{"formula": "LaRbSe₄", "sg": "P4/nbm, no. 125", "xc": "r²SCAN+rVV10", "distance to the convex hull [meV atom⁻¹]": 7, "cohesive energy Ec [eV atom⁻¹]": 4.07, "calculated density [g cm⁻³]": 5.01}
{"formula": "CdLi₂GeCl₆", "sg": "R3, no. 146", "xc": "r2SCAN", "per-atom electron population of the occupied Cd(4d) states": 10, "occupied Cd 4d band center relative to the valence band maximum [eV]": -7.45, "per-atom electron population of the occupied Ge(4s) states": 2.0, "occupied Ge 4s band center relative to the valence band maximum [eV]": -5.48, "per-atom electron population of the occupied Ge(4p) states": 1.4, "per-atom electron population of the occupied Cl(3p) states": 5.6}